[r2SCAN+rVV10] C₁₀H₁₂Br₁₀S₈ (space group P1̄), (001) slab, H termination above H and C: outer atoms move out from slab middle (H) = 0.04 Å
[r2SCAN meta-GGA] Cr3Ge0.25Ir0.75 (space group Pm-3n), random alloy: formation energy = -0.03 eV per atom
[r2SCAN with HSE06 band edges] BaSr4Au2O8 (space group I4/mmm), O vacancy (remark: further charges may be stable): unpaired electrons (charge +2) = 0.00, unpaired electrons (charge +1) = 1, unpaired electrons (charge 0) = 0.00
[HSE06 hybrid DFT] Si2Se3S (space group Cm), (100) surface, ending in Se over S, from the bulk band edges: electron affinity = 3.61 eV